In5Te2Se2S (R3m, #160), I_S, 1 in 4 by DFT-HSE06 -> energy of substitution 0.36 eV
InBi (P4/nmm), Au substituting for In, 1 in 16 by HSEsol -> D(E) averaged from about 0.4 eV below to about 0.4 eV above E_F 0.320 states/eV per atom
PrIrGe (Pnma, #62) by PBEsol+SOC -> D(E) averaged from about 0.4 eV below to about 0.4 eV above E_F 2.063 states/eV per atom, largest local spin magnetic moment μ_spin 1.824 μ_B, largest absolute orbital contribution to an atom's magnetic moment 1.319 μ_B
(110) Sc3ZnN surface (Cmcm, #63), 12.5 Å film by DFT-PBEsol -> D(E) averaged from about 0.2 eV below to about 0.2 eV above E_F 0.913 states/eV per atom
CoCuF6 (C2/m, #12), Ag_Cu, 1 in 4 by DFT-r2SCAN (remark: doubtful: the cells may be in different spin or electronic states, so their differences needn't come from the stated change) -> total spin magnetic moment of the cell 20 μ_B
SrZn2O3 (Immm, #71), Ga_Zn, 1 in 18 by MS-B86bl (remark: doubtful: it includes the strain energy of another functional's geometry) -> energy of substitution 0.01 eV
Co3Cu2Al8 (Cmmm) by PET-OMat-S (machine-learned potential) -> Voigt–Reuss–Hill shear modulus 57.16 GPa, VRH-averaged elastic modulus E 146.7 GPa, Voigt-Reuss-Hill Poisson ratio ν_VRH 0.284, longitudinal sound velocity v_l (polycrystalline) 6.408 km s⁻¹, polycrystalline shear wave velocity 3.522 km s⁻¹, elastic Debye temperature θ_D 480.3 K
diniobium carbide (Nb2C) (Pnma, #62) by r2SCAN+D3(BJ)-ATM -> D(E) averaged from about 0.4 eV below to about 0.4 eV above E_F 0.376 states/eV per atom
Ag3Cu2Al3 (R3m, #160), Hg_Al (next to 9 Al and 3 Cu), 1 in 12 by rMS-RPBEl (remark: doubtful: it includes the strain energy of another functional's geometry) -> energy of substitution 0.58 eV
(101) BeAg2I4 surface (I-42m, #121), 11.2 Å film by SCAN+rVV10 -> computed bandgap 3.09 eV
Sr2CoAuN (P4/mmm) by DFT-r2SCAN -> lattice parameter a 5.401 Å, cell length c 3.522 Å
Hf2TiC3 (P-3m1, #164), Si_C (site 3 of 4), 1 in 24 by DFT-PBEsol -> D(E) averaged from about 0.4 eV below to about 0.4 eV above E_F 0.178 states/eV per atom
Ag14GaGe (Amm2, #38), Ga_i⁰, 32-atom cell, from the pure elements by WC (remark: doubtful: it includes the strain energy of another functional's geometry) -> E_form 1.68 eV
Ba2GeNAs (P21/m, #11), V_As⁰, 40-atom cell by DFT-r2SCAN -> average nearest-neighbor outward relaxation at the defect site -0.249 Å, largest displacement of a host atom 0.322 Å
PtCuAg4 (C2/m, #12) by DFT-r2SCAN -> V/N 16.0 Å³/atom
M-type GdTaO4 (C2/c), Li substituting for Ta, 1 in 4 by DFT-PBEsol -> total spin magnetic moment of the cell 24 μ_B, largest local spin magnetic moment μ_spin 6.817 μ_B